Calculated properties

Crystal  Symmetry  System  Theory  Lowest q = 0 optical phonon frequency ν_opt (minus sign if imaginary) [cm-1]
Cd2SiO4  I-42d  -  MACE-MPA-0 (machine-learned potential)  60.10
Pt3 Ti2  C2/m  -  EAM (force field)  92.87
TaVNbRu  P4mm  on the lattice of TaVMoRu  HSE06  146.5
Co6 Ge1 Si2 Zn3  Cmmm  -2% (001) biaxial strain  SevenNet-0 (machine-learned potential)  99.92